BaSrGe₃ in Cmcm, (001) face, 8.4 Å film; DFT (r2SCAN); average nearest-neighbor distance ⟨dNN⟩: 2.860 Å; film thickness (nucleus to nucleus): 6.839 Å; closest atom–atom distance: 2.441 Å
Y₃Pd₂ in P4/mbm, (100) face, 15.4 Å film; DFT (r2SCAN); average nearest-neighbor distance ⟨dNN⟩: 2.878 Å; film thickness (nucleus to nucleus): 13.84 Å; closest atom–atom distance: 2.779 Å
CrNiP in Pnma, (010) face, 5.2 Å film; DFT (PBEsol) (remark: not the ground state); average nearest-neighbor distance ⟨dNN⟩: 2.238 Å; film thickness (nucleus to nucleus): 3.628 Å; closest atom–atom distance: 2.168 Å
Ti4SiC2S in P-6m2, (11-20) surface, 7.7 Å film; DFT (r2SCAN); average nearest-neighbor distance ⟨dNN⟩: 2.170 Å; film thickness (nucleus to nucleus): 7.200 Å; closest atom–atom distance: 2.019 Å
Ta₅Pt in C2/m, (100) face, 19.3 Å film; DFT (r2SCAN); average nearest-neighbor distance ⟨dNN⟩: 2.786 Å; film thickness (nucleus to nucleus): 17.59 Å; closest atom–atom distance: 2.696 Å
NiTe (nickel monotelluride) in I4/m, (100) face, 4.5 Å film; DFT (r2SCAN); average nearest-neighbor distance ⟨dNN⟩: 2.435 Å; film thickness (nucleus to nucleus): 2.794 Å; closest atom–atom distance: 2.357 Å
Co₃GaAl₂ in P4/mmm, (110) face, 6.0 Å film; DFT (PBEsol); average nearest-neighbor distance ⟨dNN⟩: 2.411 Å; film thickness (nucleus to nucleus): 4.388 Å; closest atom–atom distance: 2.361 Å
Zr₂RuZn in P4/mmm, (110) face, 4.6 Å film; DFT (r2SCAN); average nearest-neighbor distance ⟨dNN⟩: 2.670 Å; film thickness (nucleus to nucleus): 2.357 Å; closest atom–atom distance: 2.611 Å
kotulskite (PdTe) in P63/mmc, (11-20) surface, 6.2 Å film; DFT (r2SCAN); average nearest-neighbor distance ⟨dNN⟩: 2.682 Å; film thickness (nucleus to nucleus): 4.078 Å; closest atom–atom distance: 2.661 Å
Ga2Te5 in I4/m, (101) surface, 10.3 Å film; hybrid DFT (HSE06); average nearest-neighbor distance ⟨dNN⟩: 2.610 Å; film thickness (nucleus to nucleus): 9.310 Å; closest atom–atom distance: 2.530 Å
Mg₂Cd₂Se₃Te in R3m, (112̄0) face, 6.5 Å film; hybrid DFT (HSE06); average nearest-neighbor distance ⟨dNN⟩: 2.582 Å; film thickness (nucleus to nucleus): 5.096 Å; closest atom–atom distance: 2.511 Å
AgZnGa in P3m1, (112̄0) face, 8.8 Å film; DFT (r2SCAN); average nearest-neighbor distance ⟨dNN⟩: 2.618 Å; film thickness (nucleus to nucleus): 7.341 Å; closest atom–atom distance: 2.545 Å
BeCN₂ in I4̄2d, (110) face, 8.1 Å film; hybrid DFT (HSE06); average nearest-neighbor distance ⟨dNN⟩: 1.322 Å; film thickness (nucleus to nucleus): 6.623 Å; closest atom–atom distance: 1.175 Å
HfPd₃Al₂ in P3̄m1, (101̄0) face, 3.8 Å film; DFT (r2SCAN); average nearest-neighbor distance ⟨dNN⟩: 2.522 Å; film thickness (nucleus to nucleus): 2.543 Å; closest atom–atom distance: 2.428 Å
In₂GaAs₂Sb in P3̄m1, (101̄0) face, 13.6 Å film; DFT (PBEsol); average nearest-neighbor distance ⟨dNN⟩: 2.717 Å; film thickness (nucleus to nucleus): 12.34 Å; closest atom–atom distance: 2.498 Å
YCuSi in P6̄m2, (112̄0) face, 4.1 Å film; DFT (r2SCAN); average nearest-neighbor distance ⟨dNN⟩: 2.474 Å; film thickness (nucleus to nucleus): 2.059 Å; closest atom–atom distance: 2.279 Å